When TlGaBi2 in P3m1 is calculated with PET-OMat-S (machine-learned potential), the formation energy from the elements is 0.15 eV atom⁻¹.